Calculated properties

Compound & Case & Theory & Remark & Isotropic ²⁷Al hyperfine coupling a [MHz] & Axial ²⁷Al hyperfine coupling b (A∥ = a + 2b) [MHz] \\
\hline
AlN & Zn atom occupying an Al lattice site paired with a Ti atom occupying an Al lattice site (Zn$_\text{Al}$–Ti$_\text{Al}$), charge +1, spin 1/2, about Cs symmetry, nucleus: Al with 4 N at 1.87 to 1.90 Å, 1.9 Å from the atom with the most spin, mean of 2 alike & DD-PBE0 on HSE06 geometries & the isotropic part lacks core polarization & -23.5 & 0.92 \\